DFT results

formula; space group; functional; Pt 5d orbital occupancy per atom; Pt 5d-band center vs. EF (occupied states) [eV]; Sn 5s orbital occupancy per atom; Sn 5s-band center vs. EF (occupied states) [eV]; Sn 5p orbital occupancy per atom; Sn 5p-band center vs. EF (occupied states) [eV]
CaLa2PdPt2Sn3; Amm2; DFT-r2SCAN; 9.1; -3.29; 1.4; -7.46; 2.9; -2.66